compound, space group, method, mean density of states in a window of roughly ±0.2 eV centred on E_F [states/eV per atom]
orthorhombic CdSn2Se3, No. 71, r2SCAN, 0.047